Simulation summary

We ran r2SCAN on NiPtAg2O4 (space group P2/m) (+1.5% uniaxial strain along [010]) and found that its mean atomic volume is 13 A^3/atom.